Simulation summary

## diamond (carbon), (111) surface, 16.5 Å film with H-terminated surfaces
HSE06@PBE results
conduction band minimum below the vacuum level: 0.72 eV

## (112̄0) wurtzite indium monoantimonide surface, d_slab = 9.4 Å
r²SCAN results
ionisation energy: 4.99 eV
experimental value: InSb (F-43m): ionisation energy 4.8 eV (photoemission threshold)

## 3R-NbS2 [R3m], sheet, 3 layers
PBE+D3(BJ) results
cleaving energy: 0.58 J/m²

## Al₅As₂Ga₂InP₆ [P1], neutral arsenic-on-phosphorus antisite defect (As_P) (site 6 of 6), 32-atom supercell, elemental reference states
LDA results
remark: doubtful: it includes the strain energy of another functional's geometry
formation energy: 0.12 eV

## SSb₂SeTe [Pm], 2D form, 1-layer slab
r2SCAN+D3(BJ) results
remark: doubtful: it includes the strain energy of another functional's geometry
formation energy per atom: -0.15 eV per atom

## wurtzite GaAs [P63mc], (11-20) surface, 12.0 Å film
PBE+D3(BJ) results
ionisation energy: 4.86 eV
experimental value: GaAs (phase not stated): ionisation energy 5.47 eV (photothreshold)

## NbMoCN [P63mc]
GGA-PBEsol results
N(E) within ~0.4 eV of EF: 0.281 states/eV per atom

## AgGaSeTe [Cm]
GGA-PBEsol results
a-axis lattice constant: 11.81 Å
length of lattice vector b: 3.911 Å
c-axis length: 4.043 Å
crystallographic density Dx: 7.218 g/cm^3
nearest-neighbor distance averaged over all atoms: 2.658 Å
β (conventional cell): 108.8 deg

## (010) Al₄Cu₅Ir surface [C2/m], d_slab = 4.0 Å
GGA-PBE results
remark: doubtful: it includes the strain energy of another functional's geometry
surface formation energy: 1.34 J/m²

## WVS2Se2 [P-6m2]
PBE+D3(BJ) results
N(E) within ~0.4 eV of EF: 0.289 states/eV per atom
spin polarization P close to the Fermi level: -8.74 %
largest local spin magnetic moment μ_spin: 0.729 μB

## MoSSe₃Ta [P3m1], neutral molybdenum monovacancy (V_Mo), 24-atom supercell, elemental reference states
PBE+D3(BJ) results
formation energy: 5.67 eV

## BaFe₂O₆Ti [R3], tantalum substituting for titanium (Ta_Ti), 1-in-4 replacement
GGA-PBE results
energy of substitution: -0.05 eV

## ordered FeS₀.₅Se₀.₅ [P4mm], 2D form, 3 monolayers
r²SCAN results
remark: doubtful
N(E) within ~0.2 eV of EF: 0.570 states/eV per atom

## (111) elemental manganese surface [Fm3̄m], d_slab = 14.2 Å
GGA-PBE results
remark: doubtful
N(E) within ~0.2 eV of EF: 1.306 states/eV per atom

## RbTlTe [Pnma], (010) surface, 5.1 Å film
HSE06@PBE results
calculated bandgap: 1.95 eV

## Ge₂Se₃Sn₂Te, 2D form
r²SCAN results
remark: doubtful: it includes the strain energy of another functional's geometry
formation energy per atom: -0.15 eV per atom

## SbScSe₂Te [R3m], 2D form, 1-layer slab
PBE+D3(BJ) results
nearest-neighbor distance averaged over all atoms: 2.803 Å
vertical distance between the top and bottom atoms: 6.768 Å
a-axis lattice constant: 3.990 Å

## Ru₂TaTi [P4/mmm]
GGA-PBEsol results
N(E) within ~0.2 eV of EF: 0.777 states/eV per atom
Fermi-surface average of vF: 3.150 10⁵ m/s

## S₄SbV [P6̄m2], molybdenum substituting for vanadium (Mo_V), 1-in-4 replacement
PBE+D3(BJ) results
energy of substitution: 0.13 eV

## (112̄0) Ge₂Si surface [P3m1], 5.9 Å film with H-terminated surfaces
HSE06@PBE results
ionisation energy: 5.05 eV

## rock-salt ZnO [Fm-3m], (110) surface, 7.7 Å film
rigid-ion Morse (force field) results
surface formation energy: 1.95 J/m²

## ordered Mg₀.₈Zn₀.₂O [I4/m]
GGA-PBEsol results
a-axis lattice constant: 6.678 Å
c-axis length: 4.221 Å
crystallographic density Dx: 4.280 g/cm^3
nearest-neighbor distance averaged over all atoms: 2.096 Å
shortest interatomic contact: 2.092 Å

## Ba₂HfO₆Zr [P4/mmm]
GGA-PBEsol results
electron effective mass: 0.48 m₀

## TaMoS4 [P-3m1], P substituting for S (site 1 of 4), 1 in 24
PBE+D3(BJ) results
remark: doubtful: the average over energy may be far from the value at the Fermi level itself, and can even change the other way
N(E) within ~0.4 eV of EF: 0.334 states/eV per atom